Compound; Space group; Functional; Computed least direct gap [eV]
hexagonal strontium hydroxychloride; P63mc, No. 186; HSE06; 6.59